Crystal; Symmetry; Case; Functional; Remark; Result; measured
Sr2Ba2IrRhO8; Amm2; -; SCAN; doubtful: it includes the strain energy of another functional's geometry; formation energy -2.20 eV atom⁻¹; -
(010)-oriented Pd₂Pt₄Ge₃ surface; Amm2; slab thickness = 17.4 Å; AM05; -; electronic DOS in a window of about ±0.2 eV centered on the Fermi energy 0.262 states/eV per atom; -
ordered Cs₀.₅Rb₀.₅CdF₃; Fm3̄m; -; PBE; -; volume 18.6 A^3/atom; -
(001)-oriented W₂Ni surface; I4/mmm; slab thickness = 8.3 Å; PBEsol; -; "mean nearest-neighbour (NN) spacing 2.454 Å; slab thickness between the outermost nuclei 6.433 Å; minimum interatomic distance 2.450 Å"; -
CdZnNCl; R3m; -; PBE+D3; doubtful: it includes the strain energy of another functional's geometry; formation energy -0.28 eV atom⁻¹; -
ZnNi₂O₄ spinel; -; -; WC; -; net spin moment 0.28 μB/atom; -
Al₂CS; R3̄m; -; PET-OMAD-S (machine-learned potential); -; lowest Γ-point phonon frequency excluding acoustic modes (imaginary reported as negative) 105.4 cm^-1; -
AuZn; P6₃/mmc; -; PBEsol; -; "lattice constant a 3.930 Å; cell parameter along the c axis 5.380 Å"; -
(112̄0)-oriented ordered AlAs₀.₈Sb₀.₂ surface; R3m; slab thickness = 4.1 Å; PET-OMAD-S (machine-learned potential); -; surface energy γ 0.62 J m⁻²; -
ordered Mg₀.₅Zn₀.₅O; Cm; -; HSE06@PBE; -; computed energy gap 3.73 eV; Mg0.5Zn0.5O (alloy): band gap = 4.5 eV (film, metastable solid solution)
NiAl; -; (110) thin film, ~12 Å thick, outermost Al replaced by Si; LDA; -; electronic DOS in a window of about ±0.2 eV centered on the Fermi energy 0.402 states/eV per atom; -
Cr2AlAs; P21; -; PBEsol; -; net spin moment 0.23 μB/atom; -